Computed values

Crystal & Symmetry & Case & Theory & Remark & Surface energy [J/m2] & expt. \\
\hline
V$_{2}$RhCoGe$_{2}$(100) surface & Pmn2$_{1}$ & 3.7 Å slab & SevenNet-l3i5 (machine-learned potential) & - & 1.58 & - \\
InP(110) surface & - & 4.2 Å slab & PBEsol & doubtful: it includes the strain energy of another functional's geometry & 0.56 & surface energy 0.86 J/m² (single crystal, (110) face, indentation bend fracture) \\
Mg$_{2}$Cl$_{3}$Br(11$\bar{2}$0) surface & P$\bar{6}$m2 & 8.6 Å slab & PBE+D3(BJ) & doubtful: it includes the strain energy of another functional's geometry & 0.13 & - \\
rhombohedral GeTe(11$\bar{2}$0) surface & - & 8.4 Å slab & r2SCAN & doubtful: it includes the strain energy of another functional's geometry & 0.25 & - \\
Ti3Se4 & P63/m & (0001) surface, 3.6 Å film & PBE & - & 0.41 & - \\
HfSiTe$_{4}$(110) surface & Cmc2$_{1}$ & 3.8 Å slab & PBE & - & 0.30 & - \\
TiNbO4 & I-4m2 & (100) surface, 5.9 Å film & LDA & doubtful: it includes the strain energy of another functional's geometry & 1.07 & - \\
Ni$_{2}$InSb(100) surface & Pmn2$_{1}$ & 5.7 Å slab & RPBE & - & 1.07 & - \\
YScN$_{2}$(010) surface & C2/m & 6.6 Å slab & MACE-MPA-0 (machine-learned potential) & - & 1.95 & - \\
ZrTiO4 & C2/m & (100) surface, 15.4 Å film & PBEsol & doubtful: it includes the strain energy of another functional's geometry & 1.21 & - \\
Mg$_{2}$Zn(001) surface & C2/c & 7.5 Å slab & PBE & - & 0.59 & - \\
hcp Co(10$\bar{1}$0) surface & P6$_{3}$/mmc & 8.5 Å slab & PBEsol & - & 2.71 & Co (β (HCP), P63/mmc): mean surface energy 2.1 J/m² \\
PtNiGeSi(010) surface & Pmc2$_{1}$ & 17.9 Å slab & PBEsol & doubtful: it includes the strain energy of another functional's geometry & 2.14 & - \\
fergusonite YNbO4 & C2/c & (010) surface, 16.4 Å film & r2SCAN & - & 1.30 & - \\
ilmenite ZnSnO$_{3}$(0001) surface & - & 4.8 Å slab & PBE & - & 0.32 & - \\
ZrTiC$_{2}$(11$\bar{2}$0) surface & R$\bar{3}$m & 4.8 Å slab & PBEsol & - & 3.65 & - \\